Simulation summary

compound & case & theory & remark & mean length of the stretching bonds [Å] \\
\hline
amorphous SiO2 with a surface OH density of 4.1 nm⁻² & band of the Si-O stretch of OH bonded to Si (the 3rd highest in wavenumber of 3 such; 2 modes per cell) at the reacting site after the step O-SiHCl2* + H2O → O-SiHCl(OH)* + HCl (earlier: SiHCl3 binds at O-H and loses Cl as HCl), cell area 1.5 nm² & DFT (PBEsol) & one small patch, and a learned potential made the glass; the product may have lower forms & 1.633 \\